Computed values

DFT-r2SCAN predicts that diffusion of the pair of substitutional S and a vacancy on Ni sites along the Σ5 (310)[001] symmetric tilt grain boundary in fluorite NiSi2 (remark: not checked against measurements; a path might leave an antisite behind; a lower path may exist) has a migration barrier E$_m$, [001] direction of 3.01 eV and a migration barrier E$_m$, [1-30] direction of 3.03 eV.